DFT results

MgB4 (magnesium tetraboride) [Pnma], boron 1s core state | DFT-HSE06 | binding energy relative to the valence band maximum: 188.12 eV
1T-platinum(IV) sulfide [P-3m1], platinum 4f7/2 core state | DFT-HSE06 | binding energy relative to the valence band maximum: 72.02 eV
Bi2WO6 (BWO) [Aea2], bismuth 4f core state, reference: bismuth, in space group 166 | DFT-r2SCAN | binding energy relative to the valence band maximum: 156.99 eV | chemical shift of the core level: -0.01 eV | initial-state shift: -1.27 eV | core-hole screening contribution to the binding energy shift: 1.26 eV
Sc6WO12 [R-3], W 4f7/2 core level | DFT-HSE06 | binding energy relative to the valence band maximum: 32.61 eV